ordered ScSe0.75S0.25 (Cmmm), P atom occupying a Se lattice site (P_Se) (site 2 of 2), 1-in-12 replacement; HSE06; energy of substitution: -0.38 eV
MgZr3Co2 (101) surface (P4/mmm), 11.8 Å thick layer; PBEsol; vacuum work function: 3.96 eV
Ti2Co3Si (P63/mmc), Hf substituting for Ti, 1 in 12; SG4 (remark: doubtful: it includes the strain energy of another functional's geometry); energy of substitution: -0.09 eV
cubic Mn7CdO12; r²SCAN; DOS within ~0.4 eV of EF: 0.150 states/eV per atom; spin polarisation of the electronic states near the Fermi level: 99.89 %; maximum local spin moment: 3.547 μB
Co3PtPd (R3m); PBEsol; V/N: 12.5 Å3/atom
Pd7ZnAs2Te2 (I4/mmm), Bi substituting for As, 1 in 4; PBEsol; energy of substitution: 0.60 eV
In5N2PAs2 (11-20) surface (R3m), 7.9 Å thick layer; HSE06 (remark: doubtful: it includes the strain energy of another functional's geometry); specific surface energy: 0.34 J/m²
NiAl5 (10-10) surface (P-3m1), 4.9 Å thick layer; MS0 (remark: doubtful: it includes the strain energy of another functional's geometry); specific surface energy: 1.04 J/m²
ordered In0.6Al0.4P (C2); PBEsol; ΔHf: -0.36 eV atom⁻¹
ordered Ga0.2Al0.8As0.2Sb0.8 (11-20) surface (R3m), 6.4 Å thick layer; vdW-DF-cx; E_vac − E_VBM: 5.06 eV
alpha-HgS, Ga atom occupying a Hg lattice site (Ga_Hg), 1-in-12 replacement; r2SCAN+D3(BJ); unit-cell parameter a: 4.070 Å; unit cell dimension c: 9.580 Å; average distance from the dopant site to its 2 nearest neighbors: 2.270 Å; volumetric strain based on volume per atom: -3.488 %
RbScIn2Cl6 (R3), neutral In vacancy (V_In) (site 1 of 2), calculated in a cell of 30 atoms; PBEsol (remark: doubtful); theoretical largest spacing between adjacent energy levels near the Fermi level: 1.909 eV; theoretical energy gap between occupied and unoccupied states: 0.308 eV
YAu2In (10-10) surface (P63/mmc), 12.2 Å thick layer; r²SCAN; vacuum work function: 3.66 eV
Mg4Pt2GaGe, (11-20)-oriented film, film thickness ~11 Å, plane indexed on the ordered lattice; WC (remark: doubtful); DOS within ~0.2 eV of EF: 0.388 states/eV per atom
V2MoMn, (110)-oriented film, thickness of about 8 Å, with substitution of the outermost Mn by Fe; r²SCAN (remark: doubtful); DOS within ~0.2 eV of EF: 0.774 states/eV per atom; spin polarisation of the electronic states near the Fermi level: -12.28 %; maximum local spin moment: 2.622 μB
Cu2NiAsS4 (100) surface (I-42m), 7.8 Å thick layer; r²SCAN; ⟨dNN⟩: 2.213 Å; film thickness (nucleus to nucleus): 7.881 Å; smallest interatomic separation: 2.145 Å